First-principles data

Crystal	Symmetry	Functional	Remark	net magnetization [μB/atom]
Rb2SbF5	Cmcm	r2SCAN	-	0.00
beta-LiPb	Pm-3m	r2SCAN	-	0.00
triclinic Sr3H2(BH4)2F2	P-1	r2SCAN	-	0.00
orthorhombic Si7P6S2	Immm	r2SCAN	-	0.00
orthorhombic TmNi2P2	Pnma	r2SCAN	4f moments left out	0.00
orthorhombic MoSiB	Cmcm	PBE	-	0.00
monoclinic Lu2Cu7	C2/m	r2SCAN	-	0.00
Na2ThTe3	C2/m	r2SCAN+rVV10	-	0.00